Task: estimate the r2SCAN+rVV10//rev-vdW-DF2 result for the reaction Co(CH3NC(CH2)NCH3)(Me-amd)* → Co(Me-amd)* + CH3NC(CH2)NCH3* on Si-terminated CoSi2(111) (Me-amd: N,N'-dimethylacetamidinate) (remark: the same calculation in rev-vdW-DF2 missed its lab check; the barrier may be too low, as DFT didn't follow the whole path).
Answer: forward activation barrier from the adsorbed reactant 1.02 eV